DFT results

We ran r2SCAN meta-GGA on PdMnGe (#189) and found that its shear elastic modulus is 36 GPa and its Young's modulus of elasticity is 97 GPa.
When monoclinic SrBi₂O₄ (100) covered by orthorhombic Gd₃NbO₇ (100) is calculated with r2SCAN+rVV10 with HSE06 band edges (remark: 4f levels left out), the barrier height for holes going from the film to the substrate is -0.209 eV and the barrier height for electrons going from the substrate to the film is 0.517 eV.
We ran HSE06 + SOC on the In₀.₃₁₂₅Ga₀.₆₈₇₅As/AlAs heterojunction (substrate: GaAs(001)) and found that its barrier height for electrons going from the first layer to the second layer is 0.400 eV, its barrier height for holes going from the first layer to the second layer is 0.693 eV, its calculated band gap of the first layer is 0.878 eV and its calculated band gap of the second layer is 1.97 eV.
We ran r2SCAN+rVV10 with HSE06 band edges on trigonal Sm₂O₂S (01-11) covered by hexagonal AlN (10-10) (remark: 4f levels left out) and found that its barrier height for holes going from the film to the substrate is -0.142 eV and its barrier height for electrons going from the substrate to the film is 1.57 eV.
We ran r2SCAN+rVV10 on orthorhombic Bi₂Al₄O₉ (100)/tetragonal CuInS₂ (110), coincidence cell 2 and found that its work of separation per unit area is 0.716 J/m², its minimum distance across the interface d_min is 1.84 Å and its interfacial dipole is -1.68 eV.
We ran r2SCAN+rVV10 on P42/mnm V8N(100) on R-3m KNdTe2(10-11) and found that its minimum distance across the interface d_min is 2.68 Å and its interfacial dipole is 1.87 eV.
When TaN (10-10) [P-6m2]/cubic Bi₄Si₃O₁₂ (110) is calculated with r2SCAN+rVV10 (remark: this method failed a lab check: work of separation), the work of separation per unit area is 0.807 J/m².
We ran a dielectric-dependent hybrid + SOC on β-Al1.25Ga0.75O3/β-Al0.5Ga1.5O3 on β-Al0.5Ga1.5O3(−201) and found that its barrier height for electrons going from the first layer to the second layer is -0.719 eV, its calculated band gap of the first layer is 6.51 eV and its calculated band gap of the second layer is 5.55 eV.
When monoclinic Bi₂O₃ (010) covered by monoclinic CaAl₄O₇ (110) is calculated with r2SCAN+rVV10 with HSE06 band edges, the barrier height for holes going from the film to the substrate is -1.41 eV and the barrier height for electrons going from the substrate to the film is 1.41 eV.
When orthorhombic GdScO₃ (001)/cubic InSb (110) is calculated with r2SCAN+rVV10, the work of separation per unit area is 0.637 J/m², the minimum distance across the interface d_min is 2.20 Å and the interfacial dipole is -0.982 eV.
We ran r2SCAN+rVV10 with HSE06 band edges on tetragonal Sr₄As₂O (001) covered by tetragonal Ca₄Bi₂O (001), coincidence cell 2 and found that its barrier height for holes going from the film to the substrate is 0.907 eV and its barrier height for electrons going from the substrate to the film is 0.0818 eV.
We ran r2SCAN+rVV10 on orthorhombic PtGe₂ (110)/orthorhombic WP₂ (111) and found that its work of separation per unit area is 1.99 J/m², its minimum distance across the interface d_min is 2.43 Å and its contact potential across the interface is -0.175 eV.
When R-3m LiRhO2(0001) on C2/c BiVO4(110), fit 2 is calculated with r2SCAN+rVV10, the work of separation per unit area is 1.31 J/m², the minimum distance across the interface d_min is 1.85 Å and the interfacial dipole is -1.57 eV.
We ran r2SCAN with HSE06 band edges on an Y gate electrode on amorphous HfSiO₄ (remark: a learned potential made the glass; doubtful) and found that its Schottky barrier Φp is 5.11 eV.
We ran r2SCAN+rVV10 with HSE06 band edges on monolayer HfSe₂ on an Au (111) electrode (remark: this method failed a lab check: a barrier's change between two contacts, against spectra) and found that its Schottky barrier Φn is 0.256 eV and its Schottky barrier Φp is 0.880 eV.
When hexagonal MoTe₂ (0001) covered by orthorhombic CsO (011) is calculated with r2SCAN+rVV10 with HSE06 band edges, the barrier height for holes going from the film to the substrate is 0.206 eV and the barrier height for electrons going from the substrate to the film is 2.22 eV.